Q: What does DFT (LDA) give for Ir10CoNi (I4/mmm, no. 139) (remark: doubtful: it includes the strain energy of another functional's geometry)?
A: The mixing enthalpy with respect to P4/mmm Ir5Ni and P4/mmm Ir5Co is 9.422 meV/atom.